According to r2SCAN meta-GGA, Hf substituting for Zr in Zr2MoFe3 [R-3m] (1 in 12) has an electronic density of states near the Fermi level (within about 0.4 eV) of 0.707 states/eV per atom, a net magnetic moment of the simulation cell (spin only) of 0.032 μ_B and a max. atomic spin moment ms of 2.517 μ_B.
At the DFT-LDA level, a neutral Ta-site vacancy (v_Ta) (site 1 of 2) in HfTa2VC3 [R3m, no. 160] (28 atoms per supercell) shows an electronic density of states near the Fermi level (within about 0.4 eV) of 0.532 states/eV per atom.